[r2SCAN] ZnLi₂Ge₃ (#31), anion: Ge: hydrolysis energy (forming GeH₄) = -1.51 eV per H₂O